{"formula": "Mo2CrMn3", "sg": "R-3m", "case": "V substituting for Mo, 1 in 8", "xc": "DFT-r2SCAN", "remark": "doubtful", "D(E) averaged from about 0.4 eV below to about 0.4 eV above E_F [states/eV per atom]": 0.898, "spin polarization near the Fermi level [%]": -0.92, "net spin magnetisation per cell [μ_B]": 21.05, "largest single-site spin moment (m_max) [μ_B]": 2.447}
{"formula": "K5AuO2Te", "sg": "P4/mmm, tetragonal", "xc": "PBEsol+D3(BJ)", "conduction-band effective mass [m0]": 0.91}
{"formula": "niggliite (PtSn)", "case": "Ti_Pt center, 1 in 16", "xc": "SevenNet-0 (machine-learned potential)", "substitution energy E_sub [eV]": 0.39}
{"formula": "InGa5AlP7", "sg": "Imm2, orthorhombic", "case": "Zn_Ga center (site 3 of 5), 1 in 10", "xc": "DFT-HSE06", "calculated largest gap near E_F [eV]": 1.748, "calculated HOMO-LUMO energy gap ΔE_HL [eV]": 0.000}